crystal	symmetry	theory	result
CoHf29N40	C2/m, monoclinic	DFT-r2SCAN	average volume per atom 13 A^3/atom
scandium sesquitelluride	R-3, rhombohedral	DFT-r2SCAN	formation enthalpy -1.4 eV per atom
CuCd26Se26I	F-43m, cubic	HSEsol	formation enthalpy -0.7 eV per atom
Be2TeO5	C2/c, monoclinic	DFT-HSE06	calculated bandgap energy 4.5 eV